DFT results

Cu3Mn (#166)
functional: PET-OMat-S (machine-learned potential)
remark: not the ground state
elastic constant C11: 272.6 GPa
elastic constant C12: 137.6 GPa
elastic constant C13: 141.1 GPa
elastic constant C33: 322.4 GPa
elastic constant C44: 30.95 GPa